DFT results

a mean-field microkinetic model on r2SCAN+rVV10//rev-vdW-DF2 (worse than guessing on published processes) predicts that thermal ALD of Ru on Ru(0001) from Ru(C2H5)Cp(CO)2, then H2 (doses: 10 Pa for 2 s then 100 Pa for 10 s, with 5 s purges) (remark: this model missed its lab check; the model has no sink for the precursor's carbon, so any that stays limits growth; self-limited growth, with solid C favoured) has a net Ru growth per cycle (400 °C) of 1.4 atoms/nm².